Computed values

ruthenium (#194), ordered alloy with palladium at a site fraction x = 1/16 on the ruthenium sublattice, Ru15Pd (P-6m2), uncharged cell by RPBE => mean lattice constant a (of the host's cell) 2.739 Å, mean lattice constant c (of the host's cell) 4.326 Å
copper (#225), ordered alloy with zinc at a site fraction x = 1/16 on the copper sublattice, neutral Cu15Zn cell, space group Im-3m by PBEsol => mean lattice constant a (of the host's cell) 3.575 Å